atomic N adsorbed on β-Si3N4(0001) with 6.0 Si-H and 6.0 NH per nm² (surface coverage 0.67 /nm²) was studied in r2SCAN+rVV10 (remark: at best metastable, as a reacted form is lower in r2SCAN+rVV10; a bond of the surface opens), where its length of the shortest adsorbate-to-surface N-Si bond equals 1.71 angstrom and its shortest N–N adsorbate–surface bond equals 1.32 angstrom.
NH<sub>2</sub> on F-terminated Si(111), all top-layer Si dangling bonds capped by F (molecularly adsorbed at 0.87 per nm²) was studied in r2SCAN+rVV10 (remark: an idealized termination), where its length of the shortest adsorbate-to-surface N-Si bond equals 1.79 angstrom and its largest-magnitude change in N-H bond length on adsorption (signed) equals -0.005 angstrom.